Au$_4$ICl$_3$ [Cmm2, No. 35]; r²SCAN+rVV10; electron effective mass parallel to the layers 0.85 mₑ; m$_e$* (DOS) 1.1 mₑ; N$_c$ at 300 K 2.8e+19 cm⁻³; energy distance from the lowest conduction band to the next 0.61 eV; hole effective mass 0.70 mₑ; in-plane hole effective mass 0.47 mₑ
In$_2$BrCl [Amm2, No. 38]; r²SCAN+rVV10; electron effective mass parallel to the layers 0.22 mₑ; m$_e$* (DOS) 0.43 mₑ; N$_c$ at 300 K 7e+18 cm⁻³; energy distance from the lowest conduction band to the next 1.33 eV; hole effective mass 0.33 mₑ; in-plane hole effective mass 0.24 mₑ
BiTiO3Cl [C2/m]; r²SCAN+rVV10; electron effective mass parallel to the layers 2.0 mₑ; m$_e$* (DOS) 4.4 mₑ; N$_c$ at 300 K 2.3e+20 cm⁻³; energy distance from the lowest conduction band to the next 0.15 eV; hole effective mass 3.6 mₑ; in-plane hole effective mass 3.2 mₑ
dehydroxylated pyrophyllite (Al$_2$Si$_4$O$_{11}$); r²SCAN+rVV10; electron effective mass parallel to the layers 0.50 mₑ; m$_e$* (DOS) 0.51 mₑ; N$_c$ at 300 K 9.1e+18 cm⁻³; energy distance from the lowest conduction band to the next 1.57 eV; hole effective mass 6.7 mₑ; in-plane hole effective mass 4.5 mₑ
LuTmS$_2$Br$_2$ [Pmm2, No. 25]; r²SCAN+rVV10; electron effective mass parallel to the layers 0.61 mₑ; m$_e$* (DOS) 0.80 mₑ; N$_c$ at 300 K 1.8e+19 cm⁻³; energy distance from the lowest conduction band to the next 0.55 eV; hole effective mass 0.71 mₑ; in-plane hole effective mass 0.50 mₑ
Cu$_2$As$_4$S$_3$Cl$_2$ [P2$_1$/m, No. 11]; r²SCAN+rVV10; electron effective mass parallel to the layers 1.4 mₑ; m$_e$* (DOS) 1.6 mₑ; N$_c$ at 300 K 5.2e+19 cm⁻³; energy distance from the lowest conduction band to the next 0.22 eV; hole effective mass 4.5 mₑ; in-plane hole effective mass 3.9 mₑ
C$_2$H$_3$CuN$_4$ [P2$_1$/c, No. 14]; r²SCAN+rVV10; electron effective mass parallel to the layers 2.3 mₑ; m$_e$* (DOS) 2.7 mₑ; N$_c$ at 300 K 1.1e+20 cm⁻³; energy distance from the lowest conduction band to the next 0.00 eV; hole effective mass 3.1 mₑ; in-plane hole effective mass 2.1 mₑ
InHCl4 [C2/c]; r²SCAN+rVV10; electron effective mass parallel to the layers 0.74 mₑ; m$_e$* (DOS) 0.81 mₑ; N$_c$ at 300 K 1.8e+19 cm⁻³; energy distance from the lowest conduction band to the next 0.29 eV; hole effective mass 7.3 mₑ; in-plane hole effective mass 5.2 mₑ
CeTl$_4$S$_4$ [C2/m, No. 12]; r²SCAN+rVV10; electron effective mass parallel to the layers 29 mₑ; m$_e$* (DOS) 30 mₑ; N$_c$ at 300 K 4e+21 cm⁻³; energy distance from the lowest conduction band to the next 0.00 eV; hole effective mass 1.2 mₑ; in-plane hole effective mass 1.2 mₑ
CuP$_{15}$ [P-1, No. 2]; r²SCAN+rVV10; electron effective mass parallel to the layers 1.0 mₑ; m$_e$* (DOS) 2.8 mₑ; N$_c$ at 300 K 1.2e+20 cm⁻³; energy distance from the lowest conduction band to the next 0.00 eV; hole effective mass 1.2 mₑ; in-plane hole effective mass 0.98 mₑ
GaSBr [Pmn2$_1$, No. 31]; r²SCAN+rVV10; electron effective mass parallel to the layers 0.32 mₑ; m$_e$* (DOS) 0.38 mₑ; N$_c$ at 300 K 5.9e+18 cm⁻³; energy distance from the lowest conduction band to the next 0.36 eV; hole effective mass 1.2 mₑ; in-plane hole effective mass 0.83 mₑ
RhBiBr$_6$ [C2, No. 5]; r²SCAN+rVV10; electron effective mass parallel to the layers 2.4 mₑ; m$_e$* (DOS) 2.0 mₑ; N$_c$ at 300 K 7.1e+19 cm⁻³; energy distance from the lowest conduction band to the next 0.23 eV; hole effective mass 2.4 mₑ; in-plane hole effective mass 2.5 mₑ
C2H9N2O5PTi [P21/c]; r²SCAN+U+rVV10; electron effective mass parallel to the layers 2.7 mₑ; m$_e$* (DOS) 6.5 mₑ; N$_c$ at 300 K 4.1e+20 cm⁻³; energy distance from the lowest conduction band to the next 0.00 eV; hole effective mass 4.7 mₑ; in-plane hole effective mass 3.5 mₑ
PuOCl$_2$ [Immm, No. 71]; r²SCAN+rVV10; electron effective mass parallel to the layers 2.3 mₑ; m$_e$* (DOS) 7.0 mₑ; N$_c$ at 300 K 4.6e+20 cm⁻³; CB1–CB2 separation within the CBM spin channel 0.08 eV; separation between E$_c$↑ and E$_c$↓ 1.35 eV; hole effective mass 2.1 mₑ
GaAgP$_2$S$_6$ [C2, No. 5]; r²SCAN+rVV10; electron effective mass parallel to the layers 0.39 mₑ; m$_e$* (DOS) 0.40 mₑ; N$_c$ at 300 K 6.4e+18 cm⁻³; energy distance from the lowest conduction band to the next 1.85 eV; hole effective mass 1.1 mₑ; in-plane hole effective mass 0.88 mₑ
C$_{14}$H$_{22}$Cd$_2$N$_6$O$_{12}$ [P-1, No. 2]; r²SCAN+rVV10; electron effective mass parallel to the layers 23 mₑ; m$_e$* (DOS) 13 mₑ; N$_c$ at 300 K 1.1e+21 cm⁻³; energy distance from the lowest conduction band to the next 0.02 eV; hole effective mass 21 mₑ; in-plane hole effective mass 21 mₑ